Simulation summary

We ran OFR2 on MnV10 (C2/m, #12) and found that its density of states within about 0.4 eV of the Fermi level is 1.423 states/eV per atom.

We ran HSE06 on Ga2Al2N3As (Cm) and found that its density of states within about 0.4 eV of the Fermi level is 0.030 states/eV per atom.

When Y10Ga3Bi3 (P-62m) is calculated with PBEsol, the density of states within about 0.4 eV of the Fermi level is 0.798 states/eV per atom.

We ran PBEsol on Co4Hf3Ge2Si2 (Immm, #71) and found that its density of states within about 0.4 eV of the Fermi level is 0.642 states/eV per atom.

When Pd5Ti3 (P4/mmm, #123) is calculated with mTASK, the density of states within about 0.4 eV of the Fermi level is 0.599 states/eV per atom.

When a neutral vacant tin site (4-fold site) in Sn3AgRh4Sr2 (P-4m2, #115) (30 atoms/cell) is calculated with HISS, the density of states within about 0.4 eV of the Fermi level is 0.267 states/eV per atom.

When a neutral Ti-on-Mo antisite in Ti3MoC4 (R-3m) (32-atom cell) is calculated with HSE06, the density of states within about 0.4 eV of the Fermi level is 0.183 states/eV per atom.

We ran PBEsol on GaRh2V (I4/mmm, #139) and found that its density of states within about 0.4 eV of the Fermi level is 0.877 states/eV per atom, its spin polarisation near the Fermi level is 17.41 % and its largest spin moment on one atom is 0.227 μB.

When lithium at the nickel position in GaZnNi2Sc4 (R-3m, #166) (1/8 substitution) is calculated with optPBE-vdW, the density of states within about 0.4 eV of the Fermi level is 0.746 states/eV per atom.

When iron at the nickel position (site 2 of 2) in SnZnNi6 (P-6m2, #187) (1/18 substitution) is calculated with HSE06 (remark: doubtful: the cell isn't fully relaxed), the density of states within about 0.4 eV of the Fermi level is 0.258 states/eV per atom, the spin polarisation near the Fermi level is -8.49 %, the net spin moment of the cell is 13.56 μB and the largest spin moment on one atom is 3.288 μB.

When W5Ta3 (Im-3m, #229) is calculated with HISS, the density of states within about 0.4 eV of the Fermi level is 0.484 states/eV per atom.

When a neutral vacant strontium site in Al2Au2Sr (P4/nmm, #129) (40 atoms/cell) is calculated with r2SCAN+SOC, the density of states within about 0.4 eV of the Fermi level is 0.460 states/eV per atom.